LAK on r²SCAN geometries run on amorphous In-Zn mixed oxide with a molar In-to-Zn ratio of 1:5, Zn atom (neighbours O at 1.90, 1.96 and 2.03 Å; H at 1.66 Å; nearest metal Zn at 2.71 Å; 1.66 Å from the defect) at interstitial H (charge -1; as H on metal; nearest metals Zn at 1.7 Å, Zn at 1.9 Å, In at 2.5 Å, Zn at 2.6 Å and Zn at 2.7 Å) (remark: such values missed their lab check; a learned potential made the glass; usually not the lowest form at this charge) finished: quadrupole coupling C_Q of ⁶⁷Zn = -25.3 MHz, field-gradient asymmetry η = 0.83
scalar-relativistic ωB97M-V run on isolated S⁰–Re⁰ atom pair, ΔE = E_pair − ΣE_atom, lowest electronic state identified (remark: not checked against measurements; lacks spin-orbit coupling, which matters here) finished: interaction energy (1.6 Å apart) = 3.502 eV, interaction energy (1.8 Å apart) = -1.754 eV, interaction energy (2 Å apart) = -3.243 eV
harmonic transition-state theory on RPBE//rev-vdW-DF2 run on the reaction H2O* + I* → HI* + OH* on Ni/Si-terminated NiSi(111) finished: log10 of the forward rate constant in s⁻¹ (200 °C, per site at unit coverages) = 6.8, log10 of the forward rate constant in s⁻¹ (300 °C, per site at unit coverages) = 7.8, log10 of the forward rate constant in s⁻¹ (400 °C, per site at unit coverages) = 8.4, log10 of the backward rate constant in s⁻¹ (300 °C, per site at unit coverages) = 10.0
LAK + defect scattering theory run on pentatitanium trisilicide (Ti5Si3) (space group P63/mcm, hexagonal), v_{Ti}, Ti site, Wyckoff position 6g (remark: not checked against measurements; only the initial slope, as a whole at.% may add far less) finished: residual resistivity in the dilute limit (averaged over directions) = 65.1 μΩ cm per at.%
rev-vdW-DF2 run on Rh(111) with an adsorbed Me-amd layer, 1.01 nm² cell, Me-amd: N,N'-dimethylacetamidinate (remark: the surface itself rearranges; at best metastable in rev-vdW-DF2; a forced packing, past saturation) finished: work function (5.0 per nm²) = 2.87 eV, mean Bader charge per adsorbate (5.0 per nm²) = -0.37 e
scalar-relativistic r²SCAN run on an isolated pair of neutral F and Mo atoms, lowest electronic state found, spin-unrestricted finished: net number of unpaired spins (0.2 Å apart) = 1, net number of unpaired spins (0.25 Å apart) = 1, net number of unpaired spins (0.3 Å apart) = 1, net number of unpaired spins (0.35 Å apart) = 1, net number of unpaired spins (0.4 Å apart) = 1, net number of unpaired spins (0.45 Å apart) = 1
r²SCAN+rVV10 run on 4H phase of LaGaO3, stress-free, space group Cc (remark: not checked against measurements; the 4H hexagonal cell's phonons weren't tested) finished: shortest lattice constant = 5.509 Å, middle lattice constant = 5.522 Å, longest lattice constant = 9.178 Å, volume per formula unit = 60.50 Å³, largest displacement from an ideal site = 0.57 Å
ωB97M-V/C-PCM//B3LYP-D4 with no outer waters run on the aqueous equilibrium [Ga(H2O)6]³⁺ + C6H5O⁻ ⇌ [Ga(C6H5O)(H2O)5]²⁺ + H2O, ligand, in any protonation state: phenolate (remark: the same calculation in ωB97M-V/SMD missed its lab check) finished: log10 of the binding constant at 25 °C = 24.2
rev-vdW-DF2 run on substitutional Pd on the W site in freestanding 2H-WS2 monolayer (remark: a lower bound, as the guest's own compounds aren't counted; not checked against measurements) finished: formation energy when neutral (W-rich, with Pd from fcc Pd) = 4.78 eV, formation energy when neutral (S-rich, with Pd from fcc Pd) = 2.29 eV
rev-vdW-DF2 run on hafnium tetraiodide (HfI4) (space group C2/c, monoclinic) (remark: not checked against measurements; has imaginary modes) finished: harmonic enthalpy of formation at 298 K (from solid Hf and I2 gas at 1 bar) = -1.198 eV/atom
HSE06 hybrid DFT run on m-hafnium oxide, Rh_{Hf}, total magnetization (μB): 1 for q = 0, 0 for q = -1 (remark: the host also self-traps holes; such barriers missed their lab check, and real ones can be far lower) finished: Marcus capture barrier (hole capture at charge -1) = 0.30 eV
PBE0-D3(BJ)//ωB97X-D3(BJ) run on gas-phase ion-pair formation e⁻ + HfCl3(OtBu) → HfCl2(OtBu)⁺ + Cl⁻ + e⁻ (remark: not checked against measurements) finished: thermochemical threshold energy at 0 K = 8.64 eV
DFT-LDA run on BaTiO3 perovskite (1 Ca_Ti + 1 O vacancy per 8 f.u.), lowest-energy ordering sampled, stress-free Pm structure, pseudocubic axes labeled so that a ≤ b ≤ c (remark: the same calculation in PBEsol on the r2SCAN+rVV10 structure missed its lab check; a lower form of the perovskite cell exists; functionals give different space groups) finished: optical permittivity along a = 5.67, optical permittivity along b = 5.33, optical permittivity along c = 5.19
optB88-vdW//rev-vdW-DF2 run on CH3C(C)NC* dissociation into CH3CC* and CN* on Ni(111) (remark: not checked against measurements) finished: reaction energy (each species adsorbed separately) = 0.11 eV
transition-state theory on ωB97M-V//r²SCAN+rVV10 with a CCSD(T) cluster correction run on Si(001)-(2×1):H at an in-plane strain of −1.5%, reaction SiH4(g) + H* → SiH3* + H2(g) (exchange with a surface group; the molecule's Si atom gives one of its own H atoms to the leaving group, and takes the surface's) at a surface Si atom, 2.29 nm² surface cell (remark: not checked against measurements) finished: log10 of the rate of crossing the barrier in s⁻¹ (from the gas at 1 Torr, per free site, 400 °C) = -12.3, log10 of the rate of crossing the barrier in s⁻¹ (from the gas at 1 Torr, per free site, 600 °C) = -8.2, log10 of the rate of crossing the barrier in s⁻¹ (from the gas at 1 Torr, per free site, 800 °C) = -5.5, log10 of the rate of crossing the barrier in s⁻¹ (from the gas at 1 Torr, per free site, 1000 °C) = -3.6, log10 of the rate constant of crossing the barrier in s⁻¹ (from the adsorbed state, 400 °C) = -5.1
ωB97M-V//ωB97X-D3(BJ) run on ionizing electron–GaCl2(OCH2CF3) collision in the gas phase that yields the GaCl2 cation, a neutral OCH2CF3 fragment and 2 free electrons (remark: not checked against measurements) finished: thermochemical threshold energy at 0 K = 11.87 eV
r²SCAN with spin–orbit coupling run on LaNi2In (space group Pmma), r2SCAN structure, axes b < a < c finished: ballistic conductance per area (across the (001) plane) = 0.363 ×10¹⁵ S/m², ballistic conductance per area (across the (100) plane) = 0.437 ×10¹⁵ S/m², ballistic conductance per area (across the (010) plane) = 0.438 ×10¹⁵ S/m², ballistic conductance per area (across the (110) plane) = 0.442 ×10¹⁵ S/m², ballistic conductance per area (across the (101) plane) = 0.398 ×10¹⁵ S/m², ballistic conductance per area (across the (011) plane) = 0.444 ×10¹⁵ S/m²
rev-vdW-DF2 run on α-quartz SiO2(0001) surface with a geminal silanol density of 9.7 nm⁻², ordered monolayer of the silanetriol C8H20O3Si (O-H* + R-Si(OH)3 → O-Si(OH)2R* + H2O, R = octyl), 1-molecule cell, 4.87 molecules/nm² (remark: this kind of calculation missed its lab check; such tilts were far too large; the silanes aren't cross-linked) finished: tilt of the tails from the surface normal = 3 degrees
LAK with a full core hole on r²SCAN geometries run on amorphous InGaZnO_x (In/Ga/Zn molar ratio 10/1/1), O atom (neighbours In at 2.04 Å (which has 5 O), In at 2.14 Å (6 O), In at 2.17 Å (6 O)), quenched structure 3 without defects, reorganized into a lower-energy form, spectrum broadened by 1 eV, energy scale aligned using the measured ZnO peak (remark: such values missed their lab check; a learned potential made the glass) finished: onset of the O K-edge absorption (where the cross-section reaches 0.25 Mb) = 531.44 eV, centroid of the O K-edge absorption (over 528 to 548 eV) = 538.27 eV, peak energy of the O K-edge absorption (1st of 3 peaks) = 533.4 eV, peak energy of the O K-edge absorption (2nd of 3 peaks) = 536.1 eV, peak energy of the O K-edge absorption (3rd of 3 peaks) = 538.4 eV
harmonic transition-state theory on optB88-vdW//rev-vdW-DF2 run on step in which adsorbed AlI3 and adsorbed CuI react to give adsorbed AlI4 and adsorbed Cu on Al-terminated θ-CuAl2(001) (remark: the same calculation in rev-vdW-DF2 missed its lab check on barriers; an adsorbate has partly split; the surface itself rearranges; further bonds break past the saddle) finished: log10 of the backward rate constant in s⁻¹ (300 °C, per site at unit coverages) = 6.0
rev-vdW-DF2 run on O3 adsorbed on Ru(0001) precovered with 2.5 acac per nm², 1.59 nm² cell, acac: acetylacetonate (remark: includes a transfer of charge that depends on the cell, and is probably overstated; an adsorbed state may be short-lived; only a state on top of the layer, and a chemisorbed one may have been missed; it may split as it lands) finished: longest O-O bond length within the adsorbate = 1.35 Å
r²SCAN ΔSCF on r²SCAN+rVV10 geometries run on bare Ta(110), surface Ta atom (bonded to 10 Ta, and to O of the adsorbate; level with the adsorbate-free surface's top heavy atom; one of 2 alike) beside reacted H2O (split into OH (on Ta) and H (on Ta)), coverage 0.81 per nm² (remark: other products may be lower) finished: core-level Ta 4f7/2 binding energy (from the Fermi level, calibrated to one measured line) = 22.06 eV, core-level Ta 4f7/2 binding-energy shift (relative to the substrate's own line) = 0.50 eV, initial-state part of the Ta 4f7/2 shift (relative to the substrate's own line) = 0.61 eV, final-state (screening) part of the Ta 4f7/2 shift (relative to the substrate's own line) = -0.11 eV
transition-state theory on HSE06-D3(BJ)//r²SCAN+rVV10 run on amorphous TiO2 (4.1 OH per nm²) with Ru(EtCp)2 chemisorbed at a surface O-H site as O-Ru(EtCp)* after loss of one ethylcyclopentadiene molecule, reaction Ru(EtCp)* + H2 → RuH(EtCp)* + H* (with that H on an atom that held the fragment), supercell area 1.46 nm², p_gas = 10 Pa (remark: not checked against measurements; includes a rearrangement of the surface; one patch of a glass that a learned potential made; the adsorbed molecule has a nearly broken bond) finished: Arrhenius activation energy of the reaction from the adsorbed state (250 °C) = 0.57 eV, log10 of the rate constant of the reaction from the adsorbed state in s⁻¹ (250 °C) = 7.5, log10 of the forward rate per site in s⁻¹, ignoring the reverse reaction (250 °C) = 0.4
r²SCAN with semicore states run on amorphous InGaZnO_x (In/Ga/Zn molar ratio 2/2/1), O atom (bonded to 1 In, 2 Ga and 1 Zn at 1.88 to 2.28 Å), quenched, defect-free, sample ID 3 (remark: such values missed their lab check; a learned potential made the glass) finished: quadrupole coupling C_Q of ¹⁷O = 3.04 MHz
PBE0-D3(BJ)//ωB97X-D3(BJ) run on gas-phase dissociative ionization e⁻ + Zr(MeCp)(OMe) → Zr(MeCp)⁺ + OCH3 + 2 e⁻ (remark: not checked against measurements) finished: thermochemical threshold energy at 0 K = 10.30 eV
r²SCAN ΔSCF run on wurtzite gallium nitride, P_{N}-F_{N} complex, charge +2, atom: P with 4 Ga at 2.18 to 2.23 Å, part of the defect (remark: such values missed their lab check, which had only other elements) finished: core-level P 2p binding-energy shift (relative to P on Ga's site at charge +2) = -5.15 eV, initial-state part of the P 2p shift (relative to P on Ga's site at charge +2) = -4.69 eV, final-state (screening) part of the P 2p shift (relative to P on Ga's site at charge +2) = -0.46 eV
r²SCAN+rVV10 run on glassy CaMgSi2O6, reaction Si-O + H2O → Si-OH + H-O of one molecule with one Si-O bond, at one 1.68 Å bond picked as typical, with the attacked Si bonded to 4 O, and the leaving O to 2 Si and 1 Ca at angles of 89° and 124° to the bond, with the molecule beside it, before it reacts (remark: a learned potential made the glass; other bonds change too) finished: distance from the attacked Si to the leaving O = 1.66 Å, distance from the attacked Si to the molecule's O = 3.64 Å, distance from the molecule's O to the transferred H = 1.00 Å, distance from the leaving O to the transferred H = 3.42 Å
PBEsol on rescaled r²SCAN geometries run on additional Cl atom in a-WN, ensemble average over cells, strongest binding site half occupied when equilibrated with ideal Cl2 gas (remark: not checked against measurements; a most stable site has a host atom moved to another place, and a lower one may have been missed; the glass itself settled at a site, which makes this unsure; a learned potential made the glass) finished: log10 of the gas pressure in bar (25 °C) = 8.4, log10 of the gas pressure in bar (100 °C) = 8.6, log10 of the gas pressure in bar (400 °C) = 8.8
r2SCAN meta-GGA run on 3C-silicon carbide (space group F-43m, cubic), As_{C}, net charge +1 e finished: displacement of As from the lattice site = 0.00 Å
DLPNO-CCSD(T)/CBS//B3LYP-D4 plus ωB97M-V/SMD solvation run on conversion of H2O2 and Ge(OH)(GeH3)3 to H2O and Ge(OH)(GeH3)2(OGeH3) in an aqueous medium, non-ionized species at 1 mol·L⁻¹ in pure water, solvent not modeled explicitly (remark: checked against only a few measurements) finished: Gibbs energy of reaction at 25 °C = -368.8 kJ/mol
ωB97X-D3(BJ) run on gaseous Ga(OAc), name: (acetato)gallium finished: Ga-O distance (center to ligand) = 2.134 Å, O-Ga-O angle = 62 degrees
B3LYP-D4/C-PCM run on the second transition state in the aqueous cleavage of the Si-N bond of SiH2(NH2)-NHSiH3 (a cluster model of hydrogen-rich nitride or polysilazane) by HF with H3O⁺, 3 further explicit waters, etchant at 1 mol/L, its parts already together, associative path; at this point: 4 H transfers finished: Si-N distance (bond to the leaving group) = 1.822 Å, magnitude of the imaginary frequency = 534 cm-1